DFT results

lithia(110) surface (Fm-3m), 4.9 Å thick layer
functional: SCAN
conduction band minimum below the vacuum level: 1.49 eV

TiPdNiAu (I-4m2)
functional: EAM (force field)
C44: 59.45 GPa
νH: 0.383
polycrystalline P-wave velocity: 4.066 km/s
vt (polycrystal): 1.768 km/s
θD from the mean sound velocity: 239.0 K

Ir4Sb4SeS3 (R3)
functional: GGA-PBEsol
E_f: -0.51 eV atom⁻¹

BaBePH (P3m1), (11-20) surface, 17.9 Å film
functional: PBEsol+D3(BJ)
remark: doubtful: it includes the strain energy of another functional's geometry
γ_surf: 1.07 J/m²